tetragonal MnPdCaGe₂(100) surface (space group No. 119), d_slab = 8.3 Å by DFT-r2SCAN → work function 4.04 eV
half-Heusler BiNiZr(110) surface, d_slab = 8.8 Å by DFT-PBEsol → surface energy 1.01 J/m2